According to r2SCAN, the (110) surface of Al<sub>4</sub>C<sub>2</sub>SSe (I-4, tetragonal) has a surface energy of 1.53 J/m².
According to r2SCAN, the (010) surface of BeIn<sub>8</sub>P<sub>8</sub>S<sub>8</sub>Zn<sub>7</sub> (P1, triclinic) has a surface energy of 0.72 J/m².
At the r2SCAN level, the (110) surface of Sr2MgUO6 (P21/c) shows a surface energy of 1.14 J/m².
According to r2SCAN, the (013) surface of Zr2Co2Zn (Immm) has a surface energy of 2.01 J/m².
At the r2SCAN+rVV10 level, the (100) surface of rock-salt YS (Fm-3m) shows a surface energy of 0.83 J/m².
At the r2SCAN level, the (01-12) surface of Ca3MoO6 (R-3) shows a surface energy of 1.05 J/m².
According to r2SCAN, the (100) surface of distrontium iridium tetroxide (Sr<sub>2</sub>IrO<sub>4</sub>) (I4/mmm, tetragonal) has a surface energy of 1.04 J/m².
According to r2SCAN, the (210) surface of MgAgSb (F-43m) has a surface energy of 0.70 J/m².
According to r2SCAN+rVV10, the (021) surface of Cu2GeTe2S (Cmc21) has a surface energy of 0.44 J/m².
According to r2SCAN, the (20-1) surface of Ga<sub>2</sub>NpRu (P2<sub>1</sub>/m, monoclinic) has a surface energy of 1.38 J/m².
At the r2SCAN level, the (110) surface of O<sub>4</sub>TiV (C222<sub>1</sub>, orthorhombic) shows a surface energy of 0.90 J/m².
According to r2SCAN, the (310) surface of CeSiO4 (I41/amd) has a surface energy of 0.96 J/m².
At the r2SCAN level, the (001) surface of monoclinic dirubidium molybdate shows a surface energy of 0.21 J/m².
According to r2SCAN, the (10-15) surface of HfNZr<sub>4</sub> (P6<sub>3</sub>/mmc, hexagonal) has a surface energy of 1.82 J/m².
According to r2SCAN, the (001) surface of Ta<sub>2</sub>W<sub>3</sub> (I4/mmm, tetragonal) has a surface energy of 3.41 J/m².
According to r2SCAN, the (301) surface of Rh<sub>2</sub>SnY (I4/mmm, tetragonal) (remark: perhaps lowered by a distortion) has a surface energy of 1.33 J/m².
According to r2SCAN+rVV10, the (103) surface of Ge<sub>2</sub>NbTh (Pnma, orthorhombic) has a surface energy of 1.61 J/m².
According to r2SCAN, the (107) surface of Re2Al (I4/mmm) has a surface energy of 3.12 J/m².
According to r2SCAN, the (114) surface of Ge<sub>3</sub>Ta<sub>5</sub> (I4/mcm, tetragonal) has a surface energy of 2.25 J/m².
According to r2SCAN, the (001) surface of Co<sub>5</sub>Fe<sub>2</sub>Ge (Pbam, orthorhombic) has a surface energy of 2.24 J/m².
According to PBEsol, the (11-20) surface of MnTa<sub>2</sub>V<sub>3</sub> (R-3m, rhombohedral) (spin polarisation off) has a surface energy of 3.39 J/m².
At the r2SCAN level, the (100) surface of As<sub>4</sub>Ni<sub>3</sub>Th<sub>3</sub> (I-43d, cubic) (spin polarisation off) (remark: may be polar) shows a surface energy of 1.54 J/m².
According to r2SCAN, the (010) surface of Au<sub>2</sub>Na<sub>3</sub>Sn (Fmm2, orthorhombic) has a surface energy of 0.34 J/m².
According to r2SCAN, the (111) surface of Ca2TiO4 (Pbam) has a surface energy of 0.89 J/m².